Computed values

Within vdW-DF3-opt1, ordered ZnSe0.5S0.25Te0.25 in I-42m is found to have an E_form of -0.6 eV/atom. Cd4 Hg2 Se1 Te5 in P3m1 was studied in GGA-PBEsol, where its E_form equals -0.3 eV/atom. Within r2SCAN+D3(BJ), aluminum vanadium oxide (AlVO4) in C2/m is found to have an E_form of -2.9 eV/atom. Within PET-OMat-S (machine-learned potential), intermetallic Cd6PtAg in Amm2 is found to have an E_form of -0.1 eV/atom. Within GGA-PBEsol, ordered MoAs0.5P0.5 in Imm2 is found to have an E_form of -0.5 eV/atom. scandium oxide (Sc2O) in P4/nmm was studied in MACE-MPA-0 (machine-learned potential), where its E_form equals -2.0 eV/atom. Within SOGGA, gadolinium scandium indium nitride (GdSc3In2N6) in P3m1 is found to have an E_form of -1.2 eV/atom. Within HSE06, yttrium silicide (Y3Si2) in P4/mbm is found to have an E_form of -0.8 eV/atom.